First-principles data

Within LDA, Ca₆BiPbN₂ (space group Fm-3m) is found to have a density of states within about 0.2 eV of the Fermi level of 0.484 states/eV per atom, a shear modulus (Hill average) of 46.55 GPa, a Young's modulus (Hill average) of 110.8 GPa, an elastic constant C11 of 118.4 GPa, an elastic constant C12 of 30.13 GPa and an elastic constant C44 of 48.21 GPa. Within PBEsol, ZrTi5 (space group P-6m2) (at 5 GPa) is found to have a density of states within about 0.2 eV of the Fermi level of 0.975 states/eV per atom.